DFT results

Formula, Symmetry, Theory, Atomic volume [Å^3/atom]
Pd5SnP, "P4/mmm, no. 123", PET-OMAD-S (machine-learned potential), 15